At the r2SCAN+rVV10 level, a (001)-oriented surface of monoclinic BaBi2O4 (C2/m) (O termination above BaBi, from the bulk band edges) shows an electron affinity of 1.84 eV.
At the HSE06 level, the (010) surface of AgSbSO2F6 (P21/c) (ending in O (out of SO) over F, F, O, S (out of SO) and 2 F, from the bulk band edges) shows an electron affinity of 4.91 eV.
According to r2SCAN+rVV10, a (110)-oriented surface of tetragonal AgBa8Bi5 (I-4) (a half-occupied layer of Ag termination above Ba, from the bulk band edges) has an electron affinity of 2.51 eV.
At the r2SCAN+rVV10 level, a (001)-oriented surface of orthorhombic Au2BaSe4Si (I222) (Au termination above 2 Se, from the bulk band edges) shows an electron affinity of 3.99 eV.
According to r2SCAN, a (100)-oriented surface of orthorhombic Cd2S3Zn (Imm2) (Cd2S3Zn termination above Cd2S3Zn, from the bulk band edges) has an electron affinity of 4.47 eV.
At the r2SCAN+rVV10 level, the (101) surface of USb2O6 (C2/m) (ending in O (out of SbO2) over O, SbO (out of SbO2) and U, from the bulk band edges) shows an electron affinity of 4.84 eV.
According to HSE06, a (11-20)-oriented surface of hexagonal potassium hexafluoromanganate(IV) (2 F termination above K2MnF2, from the bulk band edges) has an electron affinity of 4.55 eV.
At the r2SCAN+rVV10 level, a (30-1)-oriented surface of monoclinic ordered ZnTe0.5Se0.5 (Cm) (Zn3Te2Se2 termination above Zn, from the bulk band edges) shows an electron affinity of 3.90 eV.